Computed values

[r²SCAN+SOC] ordered Cd0.5Zn0.5Te (#115), neutral Zn-on-Te antisite defect, 32-atom simulation cell, with respect to the elemental phases (remark: doubtful: it includes the strain energy of another functional's geometry): formation energy E_f = 3.18 eV
[GGA-PBEsol] Ga2Al2Bi3As (#42) (remark: doubtful): electronic density of states near the Fermi level (within about 0.4 eV) = 0.050 states/eV per atom
[GGA-PBE] HfGeSi4N8 (#82) (remark: doubtful: it includes the strain energy of another functional's geometry): formation energy referenced to the I-42d phases of GeSi2N4 and HfSi2N4 = 59.09 meV/atom
[GGA-PBE] Cd3S2Se (#156): calculated minimum direct band gap = 0.658 eV
[LDA] (100) SrCuNiAs2 surface (#119), 8.3-Å-thick slab (remark: doubtful: it includes the strain energy of another functional's geometry): γ_surf = 1.07 J/m2
[PBE+D3(BJ)] MoSTe (P-3m1), neutral Mo vacancy (next to 6 S), 36-atom cell (remark: doubtful): total spin moment ms of the cell = 0.445 Bohr magnetons, largest local magnetic moment (spin contribution) = 0.037 Bohr magnetons
[HSE06] PtS2 (P-3m1), sheet, 4 layers: calculated minimum direct band gap = 1.623 eV
[PET-MAD-S 1.6+D3(BJ) (machine-learned potential)] In5GaSe6 (#8): E_f = -0.66 eV/atom
[RPBE] (100) InBi surface (#129), 9.8-Å-thick slab: E_vac − EF = 3.59 eV
[WC] SrBiSbO6 (#149): calculated energy band gap = 1.31 eV
[GGA-PBE] (100) FeCoB2 surface (#31), 7.5-Å-thick slab: γ_surf = 2.98 J/m2
[GGA-PBEsol] GaAl5P6 (P3m1), neutral Al-on-P antisite (site 5 of 6), 36-atom cell (remark: doubtful): total spin moment ms of the cell = 0.250 Bohr magnetons, largest local magnetic moment (spin contribution) = 0.020 Bohr magnetons
[GGA-PBEsol] reidite (ZrSiO4) (I41/a), (001) surface, 7.8 Å film: EA = 3.30 eV
[r²SCAN] MnPdGe (P-62m), (10-10) surface, 4.1 Å film: electronic density of states near the Fermi level (within about 0.2 eV) = 0.406 states/eV per atom, spin polarization near the Fermi level = -6.08 %, largest local magnetic moment (spin contribution) = 4.055 Bohr magnetons
[GGA-PBE] W3ZrGeSi4 (#8) (remark: doubtful: it includes the strain energy of another functional's geometry): E_f = -0.09 eV/atom
[r²SCAN+D3(BJ)] (110) AlSb surface (#216), 11.0-Å-thick slab: calculated minimum direct band gap = 1.459 eV [lab value: bulk AlSb (F-43m): smallest direct gap = 2.3 eV (300 K)]